Computed values

## clean (111) surface of copper, S atom (bonded to H and C, and to Cu of the surface) of intact adsorbed MeSH, at a coverage of 1.14/nm²
r²SCAN ΔSCF on r²SCAN+rVV10 geometries results
remark: its lab check passed, but had no case like this
S 2p3/2 binding energy (referenced to the Fermi level, calibrated to one measured line): 163.78 eV

## the first intermediate in the aqueous cleavage of the Sn-O bond of Sn(CH3)(OH)2-OSn(OH)2CH3 (a cluster model of a tin-oxo resist) by NH3, 3 further explicit waters, etchant at 1 mol/L, a path on which the metal first binds the new group; at this point: with the bond whole and a new group other than water on the metal
B3LYP-D4/C-PCM results
Sn–O distance to the leaving group: 2.004 angstrom
tin–nitrogen distance in the new bond: 2.326 angstrom
new bond–leaving group bond angle: 84 degrees

## amorphous HfSiO4, reaction Hf-O + NH3 → Hf-NH2 + H-O of one molecule with one Hf-O bond, at one 2.16 Å bond picked as typical, with the attacked Hf bonded to 7 O, and the leaving O to 3 Hf at angles of 90° and 147° to the bond
PBE0-D3(BJ) on r²SCAN+rVV10 geometries results
remark: a learned potential made the glass
calculated E_g(Γ) before the molecule arrives: 6.71 eV
calculated cell bandgap at the Γ point with the molecule adjacent, prior to reaction: 6.68 eV

## interfacial Si dangling bond (C₃ back-bonds) at nitrided SiO₂ on polar 4H-SiC, 0.7 Å into the 4H-SiC from interface 1, the Si face, (0001), of 4H-SiC against nitrided SiO2, total charge 0, reaction: Si• + HF → Si-F + H
r²SCAN + transition-state theory with a kT/h prefactor results
remark: one path at one site in one model; the products have a lower arrangement; not checked against measurements
log10 of the ZPE-corrected reverse rate constant in s⁻¹ at 125 °C: -0.4
log10 of the ZPE-corrected reverse rate constant in s⁻¹ at 400 °C: 5.3